Computed values

compound & space group & theory & formation energy [eV/atom] & experimental value \\
\hline
GaInBr₃ & #14 & r²SCAN+rVV10 & -0.83 & - \\
InNbHf₂ & #123 & r²SCAN+rVV10 & -0.19 & - \\
Ga₄In₂O₉ & #165 & PBEsol & -1.80 & - \\
Pb₃La₅ & #193 & LDA & -0.55 & formation enthalpy = -575.7 kJ/mol (direct isoperibol calorimetry) \\